Calculated properties

compound	symmetry	system	theory	calculated electronic band gap [eV]
AuCHf2	R3m	on the lattice of Nb2AuC	r2SCAN+SOC	0.00
AlBa2BiO6	Fm-3m	on the lattice of Ba2ScBiO6	hybrid DFT (HSE06)	0.31
Cu5NiPt2	I4/mmm	-	BEEF-vdW	0.00
AuBiRb2	Cmcm	on the lattice of Rb2AgBi	DD-PBE0	1.33
CsFH2Na2	Immm	-	hybrid DFT (HSE06)	3.75
Au4Ga3Hf4In	P-43m	at 3 GPa	hybrid DFT (HSE06)	0.77
Mo3NbTaW	Cmm2	-	rev-vdW-DF2	0.00
Ba2H6Mg	P-3m1	on the lattice of Sr2MgH6	DSH	4.42
CO2	C2	-3% biaxial strain in the (001) plane, other dimensions held	AM05	7.94
NaRbSeTe	P3m1	-	N12-SX	0.99
InAl2BN4	P-42m	-	revTPSS	1.98
BiP2RbZn4	R-3m	on the lattice of RbCd4P2Bi	hybrid DFT (HSE06)	0.00
BeMgTe3Zn	P3m1	-	hybrid DFT (HSE06)	2.81
Cd3GeI8	R-3m	+1% biaxial strain in the (0001) plane, other dimensions held	rMS-RPBEl	2.00
AlBP2	P-4m2	-	r2SCAN0	2.21
Mn3Nb2V	P4/mmm	+3% biaxial strain in the (110) plane, other dimensions held	r2SCAN+rVV10	0.00